{"compound": "β-Si3N4(0001) functionalized with 6.0 NH2 and 6.0 NH per square nanometer", "system": "reaction N-SiH2I* + H → N-SiH2* + HI (ligand's removal by a hydrogen atom; following N-H* + SiH2I2 → N-SiH2I* + HI; the grafted Si is bonded to one NH of the surface), slab area 1.50 nm² per cell", "method": "r2SCAN+rVV10", "zero-point correction to the reaction energy (from the separated reactants to the separated products) [eV]": 0.07}